r²SCAN molecular dynamics gives the recoil ejection of Hf from the surface of a-HfO2 with each replaced O exchanged for 2 Br, 2.5 per nm², starting from the bare surface (outward normal kick, Hf site with 3 Hf-O and 4 Hf-Br bonds to the surface, 1.62 Å down from the uppermost atom, 1.19 nm² surface cell at 0 K) (remark: not checked against measurements; may be off, as the trajectory didn't conserve energy well; a learned potential made the glass) an estimated outward kinetic energy of the ejected HfBr4 after a recoil of 12.24 eV of 0.36 eV.